{"compound": "Zn2GeO4", "space_group": "I-42m", "experimental value": "Zn2GeO4 (R-3): density 4.823 g/cm³", "method": "DFT (r2SCAN)", "density [g/cm³]": 4.85, "energy relative to competing phases [meV atom⁻¹]": 55, "cohesive energy E_c [eV per atom]": 4.30}
{"compound": "NbPdSi", "space_group": "Pnma", "method": "DFT (r2SCAN)", "degree of current spin polarization (negative when minority-spin dominated) [%]": 0.0, "minimum plasma frequency over all directions [eV]": 2.61, "max. eigenvalue of the ω_p tensor [eV]": 2.93, "ρ_0λ [10⁻¹⁶ Ω m²]": 19.2, "ρ × λ (best axis) [10⁻¹⁶ Ω m²]": 17.3, "ρ_0λ along the worst transport axis [10⁻¹⁶ Ω m²]": 21.7}